crystal	space group	theory	result
EuRhGe3	I4mm	r²SCAN	Drude plasma energy ħΩ_p 3.37 eV; rms band velocity at the Fermi level 4.32 ×10⁵ m/s; ρλ 19.7 ×10⁻¹⁶ Ω m²; plasma frequency along the direction where it is lowest 3.17 eV; largest principal value of ωp 3.73 eV; resistivity × MFP along the best axis 15.7 ×10⁻¹⁶ Ω m²
UEuLiF8	No. 82	r2SCAN+U	Drude plasma energy ħΩ_p 0.11 eV; rms band velocity at the Fermi level 0.07 ×10⁵ m/s; ρλ 320 ×10⁻¹⁶ Ω m²; plasma frequency along the direction where it is lowest 0.10 eV; largest principal value of ωp 0.11 eV; resistivity × MFP along the best axis 320 ×10⁻¹⁶ Ω m²
AgPd2Ta	No. 123	r²SCAN	Drude plasma energy ħΩ_p 5.87 eV; rms band velocity at the Fermi level 6.33 ×10⁵ m/s; ρλ 9.73 ×10⁻¹⁶ Ω m²; plasma frequency along the direction where it is lowest 5.56 eV; largest principal value of ωp 6.02 eV; resistivity × MFP along the best axis 8.94 ×10⁻¹⁶ Ω m²
Ba5Sb	C2/m	r²SCAN	Drude plasma energy ħΩ_p 1.76 eV; rms band velocity at the Fermi level 2.80 ×10⁵ m/s; ρλ 49.0 ×10⁻¹⁶ Ω m²; plasma frequency along the direction where it is lowest 1.61 eV; largest principal value of ωp 1.99 eV; resistivity × MFP along the best axis 40.0 ×10⁻¹⁶ Ω m²
Y2NbRu5B2	P4/mbm	r²SCAN	Drude plasma energy ħΩ_p 3.67 eV; rms band velocity at the Fermi level 3.57 ×10⁵ m/s; ρλ 14.8 ×10⁻¹⁶ Ω m²; plasma frequency along the direction where it is lowest 2.90 eV; largest principal value of ωp 4.86 eV; resistivity × MFP along the best axis 9.42 ×10⁻¹⁶ Ω m²
Ce6Os2Pb	C2/m	r²SCAN	Drude plasma energy ħΩ_p 1.62 eV; rms band velocity at the Fermi level 1.22 ×10⁵ m/s; ρλ 28.8 ×10⁻¹⁶ Ω m²; plasma frequency along the direction where it is lowest 1.37 eV; largest principal value of ωp 1.88 eV; resistivity × MFP along the best axis 23.4 ×10⁻¹⁶ Ω m²
ZrCrAl	Imma	r²SCAN	Drude plasma energy ħΩ_p 2.00 eV; rms band velocity at the Fermi level 2.23 ×10⁵ m/s; ρλ 29.5 ×10⁻¹⁶ Ω m²; plasma frequency along the direction where it is lowest 1.73 eV; largest principal value of ωp 2.40 eV; resistivity × MFP along the best axis 21.5 ×10⁻¹⁶ Ω m²
Ga2Cu6Ca3	No. 229	r²SCAN	Drude plasma energy ħΩ_p 3.83 eV; rms band velocity at the Fermi level 4.09 ×10⁵ m/s; ρλ 15.1 ×10⁻¹⁶ Ω m²
Ta2CuTe4	No. 6	r²SCAN	Drude plasma energy ħΩ_p 2.25 eV; rms band velocity at the Fermi level 3.41 ×10⁵ m/s; ρλ 35.9 ×10⁻¹⁶ Ω m²; plasma frequency along the direction where it is lowest 1.53 eV; largest principal value of ωp 3.15 eV; resistivity × MFP along the best axis 19.9 ×10⁻¹⁶ Ω m²
CuIrRhHf	No. 47	r²SCAN	Drude plasma energy ħΩ_p 4.25 eV; rms band velocity at the Fermi level 3.27 ×10⁵ m/s; ρλ 10.4 ×10⁻¹⁶ Ω m²; plasma frequency along the direction where it is lowest 3.24 eV; largest principal value of ωp 4.94 eV; resistivity × MFP along the best axis 7.98 ×10⁻¹⁶ Ω m²
Y4Sb2AsSe	No. 10	r2SCAN+rVV10	Drude plasma energy ħΩ_p 3.69 eV; rms band velocity at the Fermi level 7.76 ×10⁵ m/s; ρλ 28.2 ×10⁻¹⁶ Ω m²; plasma frequency along the direction where it is lowest 3.64 eV; largest principal value of ωp 3.74 eV; resistivity × MFP along the best axis 27.5 ×10⁻¹⁶ Ω m²
AuFeTe4	No. 12	r2SCAN+rVV10	Drude plasma energy ħΩ_p 4.90 eV; rms band velocity at the Fermi level 7.17 ×10⁵ m/s; ρλ 16.1 ×10⁻¹⁶ Ω m²; plasma frequency along the direction where it is lowest 3.15 eV; largest principal value of ωp 5.87 eV; resistivity × MFP along the best axis 11.9 ×10⁻¹⁶ Ω m²